DFT results

TiCuAg in P4/nmm was studied in DFT-r2SCAN, where its intraband plasma frequency equals 3.78 eV, its root-mean-square Fermi velocity equals 5.25 ×10⁵ m/s, its ρ_0 × λ equals 19.6 ×10⁻¹⁶ Ω m², its minimum plasma frequency equals 3.07 eV, its maximum plasma energy ħω_p equals 4.09 eV and its ρλ product along the best axis equals 16.8 ×10⁻¹⁶ Ω m².
Hf2TiAl in P4/mmm was studied in DFT-r2SCAN, where its color coordinate L* equals 81, its a* equals 2, its b* coordinate in CIELAB colour space equals 3 and its C*_ab equals 3.
ScCl in R-3m was studied in r2SCAN+rVV10, where its formation enthalpy equals -1.7 eV atom⁻¹.
Within r2SCAN+rVV10, Na3Ce3PaS8 in R-3m is found to have a V/N of 26 A^3/atom.
Within DFT-r2SCAN, SrMg2Au2Ge2 in R-3m (remark: metallic, and in good metals electrons carry most of the heat) is found to have a ratio of bulk to shear moduli (K/G) of 1.69, a longitudinal wave velocity of 4.03 km s⁻¹, a shear sound velocity of 2.32 km s⁻¹, an average speed of sound of 2.57 km s⁻¹, a Debye temperature of 274 K and a minimum lattice thermal conductivity of 0.62 W/m-K.
AcCoGeH in P4/nmm was studied in DFT-r2SCAN, where its shortest Co–Ge distance equals 2.38 Å and its shortest Ac–H distance equals 2.59 Å.
Within DFT-r2SCAN, Hf2Ni3Cu4 in C2/m is found to have a spectral width of the indefinite-permittivity range of 0.00 eV and an average interband dielectric loss factor ε″ over the 800–2500 nm band of 63.
Within DFT-r2SCAN, MoZn in P21/m is found to have a Zn–Zn nearest-neighbor distance of 2.51 Å and a Mo–Mo nearest-neighbor distance of 2.60 Å.